Calculated properties

Calculations on a neutral rhenium antisite on the sulfur site in ReSTe in I-4m2, no. 119 (24-atom cell) with HSE06 (remark: doubtful: the moment doesn't fit the electron count, so bands are partly filled on this k-mesh) yield a computed energy gap between occupied and unoccupied states of 0.000 eV, a cell spin magnetic moment of 3.5 Bohr magnetons and a maximum local spin moment of 2.848 Bohr magnetons.
With PBEsol, we obtain for a neutral Pb-on-Te antisite defect (Pb_Te) (site 2 of 3) in PbGe3Te4 in Cm (simulation box of 24 atoms) a computed energy gap between occupied and unoccupied states of 0.000 eV and a computed width of the largest electronic gap close to E_F of 0.206 eV.
With r2SCAN, we obtain for a Hf substitutional on Ta (Hf_Ta) in ordered Ta0.5Nb0.5P in Imm2 (Hf doping level: 11.1%) a computed energy gap between occupied and unoccupied states of 0.000 eV.
Calculations on zirconium silicon sulfide in P4/nmm (with -2.4% equibiaxial strain applied parallel to (001)) with HSE06 yield a computed energy gap between occupied and unoccupied states of 0.000 eV.
With rSCAN, we obtain for a neutral Pb-on-S antisite defect (Pb_S) in SnPbSSe in R3m (simulation box of 28 atoms) a computed energy gap between occupied and unoccupied states of 0.000 eV.
Calculations on an Ag substitutional on Ru (Ag_Ru) in RuAl2 in I4/mmm (1-in-9 doping, with -0.5% equibiaxial strain parallel to (001)) with rVV10 (remark: doubtful: the moment doesn't fit the electron count, so bands are partly filled on this k-mesh) yield a computed energy gap between occupied and unoccupied states of 0.000 eV.
Calculations on ordered Ta0.4Nb0.6P in P-6m2 with PW91 yield a computed energy gap between occupied and unoccupied states of 0.000 eV.
With PW91, we obtain for a neutral Cu interstitial in Si in R-3m (under -2% of biaxial strain in the (111) plane, 32-atom cell) a computed energy gap between occupied and unoccupied states of 0.000 eV.
With rev-vdW-DF2, we obtain for a 2D form of GeSb2S4 a computed energy gap between occupied and unoccupied states of 0.091 eV.
With B3LYP, we obtain for a neutral F interstitial in rhodochrosite (MnCO3) in R-3c (40-atom cell) a computed energy gap between occupied and unoccupied states of 2.945 eV, a cell spin magnetic moment of 3 Bohr magnetons and a maximum local spin moment of 4.277 Bohr magnetons.
Calculations on a neutral H interstitial in In3Ga2Sb2As3 in Cm (30-atom cell) with PBE yield a computed energy gap between occupied and unoccupied states of 0.000 eV.
With PBEsol, we obtain for a neutral V vacancy in AlVC2 in P63mc (32-atom cell) a computed energy gap between occupied and unoccupied states of 0.000 eV.
Calculations on a neutral Sb interstitial in Sb4SeTe5 in P-1 (30-atom cell) with LDA yield a computed energy gap between occupied and unoccupied states of 0.000 eV.
Calculations on an As substitutional on Si (As_Si) (site 3 of 11) in GeSi11 in P3m1 (sublattice concentration 1/33) with PBE+U yield a computed energy gap between occupied and unoccupied states of 0.000 eV.
Calculations on a Sc substitutional on Zr (Sc_Zr) in ZrSiC2 in P63mc (Sc doping level: 25%) with PBE yield a computed energy gap between occupied and unoccupied states of 0.000 eV.
With HSE06, we obtain for a Fe substitutional on Mn (Fe_Mn) in rutile-type manganese difluoride (sublattice concentration 1/8) a computed energy gap between occupied and unoccupied states of 3.589 eV, a cell spin magnetic moment of 1 Bohr magnetons and a maximum local spin moment of 4.642 Bohr magnetons.
With PBEsol, we obtain for a Cl substitutional on S (Cl_S) (site 3 of 4) in ordered Hf0.25Zr0.25Ti0.5S2 in P2/m (Cl doping level: 12.5%) a computed energy gap between occupied and unoccupied states of 0.000 eV.
Calculations on a neutral W vacancy (site 1 of 4) in W4Se7Te in Cm (24-atom cell) with GFN1-xTB (tight binding) yield a computed energy gap between occupied and unoccupied states of 0.000 eV.
With r2SCAN+D3(BJ), we obtain for Fe substituting for Mo (next to 5 S and 1 Se) in WMo3S5Se3 in Pm (1 in 6) a computed energy gap between occupied and unoccupied states of 0.047 eV.
Calculations on a neutral Ge-site vacancy (V_Ge) in a sheet of gallium germanium telluride (simulation box of 24 atoms) with PBE yield a computed energy gap between occupied and unoccupied states of 0.000 eV.
With PBE, we obtain for a Co substitutional on Os (Co_Os) in FeSi-type osmium monosilicide (Co doping level: 25%) a computed energy gap between occupied and unoccupied states of 0.000 eV.
With r2SCANh, we obtain for a La substitutional on Sr (La_Sr) in cubic STO (La doping level: 25%) a computed energy gap between occupied and unoccupied states of 0.000 eV.
With PBE, we obtain for neutral interstitial H (H_i) in 3R-silver indium oxide (simulation box of 28 atoms) a computed energy gap between occupied and unoccupied states of 0.000 eV.
With GFN1-xTB (tight binding), we obtain for a Ga substitutional on Si (Ga_Si) (site 8 of 8) in GeSi2 in Cm (sublattice concentration 1/16) a computed energy gap between occupied and unoccupied states of 0.000 eV.